Formula & Symmetry & Case & Method & Remark & Result \\
\hline
wurtzite gallium nitride & - & Si-for-N substitution (Si_N), charge 0, spin 1/2, about C1 symmetry, nucleus: Ga with 4 N at 1.92 to 1.95 Å, 5.0 Å from the atom with the most spin & PBEsol on HSE06 geometries & the isotropic part lacks core polarization & Fermi contact term for ⁶⁹Ga 23.9 MHz; Ga-69 dipolar hyperfine constant A_dip (A∥ = A_iso + 2A_dip) 3.73 MHz \\
Y-doped wurtzite Al0.75Sc0.25N with Y on 16.7% of cation sites & - & (0001) film, +1% biaxial strain, one Al28Sc12Y8N48 SQS & r2SCAN+rVV10 & - & average effective coordination number of Al 3.9; mean interatomic distance from Al to its bonded neighbors 1.923 Å; average effective coordination number of Y 4.1; mean interatomic distance from Y to its bonded neighbors 2.229 Å; average effective coordination number of Sc 4.0; mean interatomic distance from Sc to its bonded neighbors 2.106 Å \\
atomic oxygen on the bare IrO2(110) surface & - & 0.83/nm² coverage & r2SCAN+rVV10 & the thin slab distorts & min. d(O–Ir), adsorbate O to surface Ir 1.76 Å \\
the aqueous cleavage of the Si-Sn bond of SiH3-SnH3 (a cluster model of SiGeSn) by HF2⁻ & - & 3 further explicit waters, etchant at 1 mol/L, associative path & LC-ωPBE-D3(BJ)/SMD//B3LYP-D4 & this method missed its lab check & Gibbs free energy of activation ΔG‡ at 25 °C for the greatest climb from the reactants or any previously reached minimum 72.8 kJ mol⁻¹; log10 of the Eyring rate constant per bond (s⁻¹) at 25 °C and 1 M etchant 0.0 \\
theta-Al2O3 & C2/m & F on O's site, in its lowest form at each charge & HSE06 & it may have changed its form; not checked against measurements & formation energy at -2% (001) biaxial strain relative to the unstrained crystal, charge state -1, Fermi level at the valence band maximum 402 meV \\
Si substituting for Co at the coincidence interface of Si-terminated CoSi2(111) with N-terminated wurtzite AlN(000-1) & - & one antisite atom per 1.10 nm², matched at 9:13 surface cells, rotated by 13.9°, AlN strained by 0.7% and 0.7% & r²SCAN & this method missed its lab check; an idealized interface, with no sites tried inside the AlN; the conductor would break within itself first & negative of the Rice–Wang embrittling potency for an antisite atom on the CoSi2 fracture surface -0.75 eV; change in W_sep per unit area, antisite on the CoSi2 side after fracture -0.11 J/m^2 \\
clean Cu(111) & - & O atom (in Cl3MoO; bonded to Mo, and to Cu of the surface) of reacted MoOCl4 (split into Cl3MoO (on Cu) and Cl (on Cu)), adsorption density 1.14 nm⁻² & r2SCAN+rVV10 & other products may be lower & oxygen–molybdenum bond length 1.70 Å; O–Cu bond length to the surface 2.10 Å; height above the topmost non-hydrogen atom of the adsorbate-free surface 2.1 Å \\
atomic O adsorbed on bare Ni(100) & - & coverage 1.04 per nm² & r2SCAN+rVV10 & - & min. d(O–Ni), adsorbate O to surface Ni 1.94 Å \\
gaseous BCl2(NC4H8) & - & NC4H8: pyrrolidino & PBE0-D3(BJ) & - & R(B-Cl), central atom-ligand 1.767 Å; R(B-N), central atom-ligand 1.381 Å; intrinsic atomic orbital (IAO) charge of the central B atom 0.22 e; net Bader charge on the B center 2.11 e \\
a free-standing (0001) film of 4 cation layers cut from wurtzite (P63mc) ZnO & - & 2×2 cell, with 2 × (F⁻ added on the positive face and H⁺ added on the negative face) per 36 Å² cell & one-shot HSE06 on r2SCAN+rVV10 orbitals and geometries & not checked against measurements; sensitive to the arrangement of H; the k-mesh can miss a band edge & χ (bulk CBM, P⁺ surface) 5.31 eV; Eea relative to the bulk conduction-band edge (negatively polarised face) 3.44 eV \\
bare Si(100), with buckled dimers (p(2×2)) & - & surface Si atom (bonded to 3 Si, and to Cl of the adsorbate; 0.4 Å below the adsorbate-free surface's top heavy atom) beside intact adsorbed Si2Cl6, coverage 0.85 per nm² & r2SCAN on r2SCAN+rVV10 geometries & at best metastable, as a reacted form is lower & Q_Bader of Si (ground state) 0.14 e; QTAIM charge of Si in the presence of the core hole, including the hole's charge -0.72 e \\
electron attachment to an isolated SnH(OH)2 molecule with dissociation into neutral SnH(OH) and the OH⁻ anion & - & - & ωB97M-V//ωB97X-D3(BJ) & not checked against measurements & thermochemical threshold at 0 K 0.65 eV \\